Calculations on Si-terminated HfSi(210) (lattice constants b < c < a) with adsorbed CHCHCCHC with optB88-vdW//rev-vdW-DF2 (remark: the same calculation in rev-vdW-DF2 missed its lab check) yield a formation energy (reference species: CH₄(g), H₂(g)) of 5.48 eV.

Calculations on Si on C's site next to interstitial F in 4H-SiC (space group P63mc) (on the hexagonal site of C, net spin 1 μB at charge 0 and 0 μB at charge -1) with r²SCAN + one-dimensional multiphonon theory with HSE06 coupling (remark: one charge is never the lowest (negative U); such values missed their lab check badly, and real capture can be far faster) yield a direct multiphonon-emission cross section for conduction-band electron capture at 300 K, q = 0 of 2.7e-19 cm².

With RPBE//rev-vdW-DF2, we obtain for the reaction IrCl(CO)3* → IrCl(CO)2* + CO* on Al/Ir-terminated IrAl(110) precovered with 5.9 CH3 per nm² (1.02 nm² cell) a reaction barrier measured from the adsorbed reactant of 0.40 eV, an energy of the activated complex relative to the reactant in the gas phase of 0.12 eV and a ΔE_a,app (covered − clean), with gas-phase reference states of 1.55 eV.

With harmonic transition-state theory on rev-vdW-DF2, we obtain for the reaction Ti(N(CH3)2)2Cl2* + SiH3* → Ti(N(CH3)2)2Cl* + SiH3Cl* on Si/Ti-terminated C54-TiSi2(131) (axes a < b < c) (remark: this method missed its lab check on barriers) a log10 of the forward rate constant in site⁻¹ s⁻¹ at 200 °C and unit coverages of 0.8, a log10 of the forward rate constant in site⁻¹ s⁻¹ at 300 °C and unit coverages of 3.3, a log10 of the forward rate constant in site⁻¹ s⁻¹ at 400 °C and unit coverages of 5.0 and a log10 of the reverse rate constant in s⁻¹ at 300 °C, per site at unit coverages of 3.7.